{"formula": "ordered Cd0.8Zn0.2O", "sg": "I4/mmm", "xc": "GGA-PBE", "remark": "without LO-TO splitting", "highest zone-center phonon frequency [cm-1]": 515}
{"formula": "TaMo5N6", "sg": "C2/m", "xc": "PET-MAD-S 1.6 (machine-learned potential)", "remark": "without LO-TO splitting", "highest zone-center phonon frequency [cm-1]": 539}